Simulation summary

crystal; symmetry; functional; calculated VBM–CBM gap [eV]
Sr3STe2; P-3m1; HSE06; 2.45